Calculated properties

Q: What does r2SCAN+U give for SrMnF6 [P-31c]?
A: The crystal density is 3.68 g/cm³.
Measurements on SrMnF6 (BaGeF6 type, R-3m) find a density of 4.43 g/cm³ (powder, X-ray density).